Computed values

We ran r2SCAN+rVV10 on polar orthorhombic (Pca21) ZrO2 with Ge on 6.25% of the cation sites ((111) layer under equibiaxial strain of +2%, one Zr30Ge2O64 special quasi-random cell, domain-wall-free switching through Pbcm with oxygen displaced across the cation layers) (remark: the polar phase is strongly distorted) and found that its volume per cation site (at the transition state) is 33.93 Å³ and its theoretical band gap (at the transition state) is 3.96 eV.
We ran scalar-relativistic r2SCAN on an isolated pair of neutral Ti and La atoms (lowest electronic state found, classical scattering by the repulsive part of the potential, La striking Ti at rest, by laboratory energy) (remark: not checked against measurements) and found that its nuclear stopping cross section (at 390 eV) is 664 eV Å², its nuclear stopping cross section (at 1171 eV) is 1240 eV Å², its nuclear stopping cross section (at 3902 eV) is 2180 eV Å² and its nuclear stopping cross section (at 11706 eV) is 3410 eV Å².
We ran HSE06 ΔSCF on r2SCAN geometries on an O atom (of a hydroxyl; neighbours Zn at 2.02 Å (which has 4 O), In at 2.15 Å (6 O), In at 2.46 Å (6 O); H at 0.969 Å; 0.97 Å from the defect) at interstitial H (charge +1; as a hydroxyl; nearest metals Zn at 2.4 Å, In at 2.6 Å, In at 2.7 Å, In at 2.8 Å and In at 2.8 Å) in a-InGaZnO4 model prepared by cooling at 3 K/ps (remark: a learned potential made the glass; without the cell's charged background, about 0.2 eV higher per unit of positive charge) and found that its core-level O 1s binding-energy shift (relative to its element's mean in the defect-free film) is 1.73 eV.
When β1-ZnPd ((101) single crystal, transport along [010], fully diffuse surface scattering (p = 0)) is calculated with r2SCAN + a Boltzmann size-effect model (remark: not checked against measurements; its bulk resistivity comes from a calculation that missed its lab check), the square-wire resistivity at 295 K (5 nm wide) is 46.2 μΩ cm, the square-wire resistivity at 295 K (10 nm wide) is 25.6 μΩ cm and the square-wire resistivity at 295 K (20 nm wide) is 15.1 μΩ cm.